Computed values

La4Th (I4/mmm) | anisotropic Eliashberg theory in PBEsol | superconducting transition temperature from anisotropic Eliashberg theory 9.9 K
Pt3AuB (P-62m) | r2SCAN meta-GGA | spin polarization of the current (negative for minority spin) 0.0 % | lowest Drude plasma frequency in any crystal direction 4.55 eV | maximum plasma frequency over all directions 6.92 eV | ρλ 11.7 10⁻¹⁶ Ω m² | resistivity times electron mean free path along the axis where the product is smallest 7.2 10⁻¹⁶ Ω m² | ρ0λ along the worst transport axis 16.8 10⁻¹⁶ Ω m²
norsethite barium magnesium carbonate (R-3m) | HSE06 hybrid DFT | theoretical E_gap 6.04 eV
Ti2CSb2 (R-3m) | r2SCAN+rVV10 | theoretical density 6.34 g/cm3 | decomposition energy (negative if stable) 121 meV atom⁻¹ | cohesive energy Ec 5.18 eV/atom | Fermi-level density of states 0.54 per eV per atom
epsilon-Au3In | r2SCAN meta-GGA | theoretical density 15.92 g/cm3 | decomposition energy (negative if stable) 1 meV atom⁻¹ | cohesive energy Ec 3.31 eV/atom | Fermi-level density of states 0.31 per eV per atom
AcPtSi3 (I4mm) | DFT (PBEsol) | volume per atom 18.8 Å3/atom
KInTe2 (I4/mcm) | HSE06 hybrid DFT | theoretical E_gap 1.77 eV
Ca3AsCl3 (Pm-3m) | r2SCAN with independent particles and HSE06's gap, where absorption reaches 1 per μm | photon energy at which the absorption coefficient reaches 1 μm⁻¹ 2.76 eV